Simulation summary

At the r²SCAN level, hexagonal ZnO (space group No. 186) (wurtzite phase, under uniaxial tensile stress in the [21̄1̄3] direction) shows a bond distance r_Zn–O (bond with the largest elongation, ε_tensile = 20.3%) of 2.079 angstrom and a bond distance r_Zn–O (bond with the largest elongation, ε_tensile = 20.6%) of 2.075 angstrom.